Simulation summary

O2 Zr1 (P4<sub>2</sub>/nmc), vanadium dopant on a Zr site | r²SCAN | closest vanadium–oxygen distance, charge state -2 2.08 angstrom | displacement of V from the lattice site in charge state -2 0.30 angstrom